- C18H15N3O4 in P-1: r²SCAN+rVV10 electron mass (at 7° from [10−1]) 5.1 m_e, electron mass (at 15° from [111]) 11 m_e, electron mass (at 24° from the normal to the ac plane) 37 m_e
- K3HSe in Pm-3m: HSE06 computed band gap 4.0 eV
- triclinic GdTa3O9 (gadolinium tantalum oxide) in P-1, triclinic: r²SCAN largest spin moment within a sphere 6.87 μB
- monoclinic PbMnIn2Br6 (lead manganese indium bromide) in P21/c, monoclinic: r²SCAN+U+rVV10 nearest neighbours (Mn–Br) 2.69 Å, nearest neighbours (Pb–Br) 3.00 Å, nearest neighbours (In–Br) 3.18 Å